We ran r²SCAN+rVV10 on the orthorhombic ZnPtBa (210) surface (Pnma) and found that its specific surface energy is 0.77 J m-2.
We ran r²SCAN+rVV10 on ScMoRu2 (Fm-3m) and found that its net spin moment is 0.00 μB per atom.
We ran r²SCAN+rVV10 on tetragonal GaLaLi2Se4 (I-42m) and found that its ΔEf is -1.50 eV atom⁻¹.
We ran r²SCAN on the tetragonal Mn2LuSi2 (001) surface (I4/mmm) (remark: on the Lu side of (001), nearest to Lu and Si) and found that its r2SCAN activation energy for NH3 dissociation from the gas phase is 0.03 eV, its r2SCAN E_act for NH3_ads dissociation is 1.00 eV and its ETS(NH3 dissociation, r²SCAN) is 0.03 eV.